Computed values

Crystal; Symmetry; Case; Functional; Result
In5GaP4As2; Cm, No. 8; -; MACE-MPA-0 (machine-learned potential); K0 65 GPa
HfPd2In; P4/mmm, No. 123; In-site Mg, under +1.6% of biaxial strain in the (001) plane (on the ordered crystal's own axes), 1 in 8; MACE-MPA-0 (machine-learned potential); ΔE_sub -0.23 eV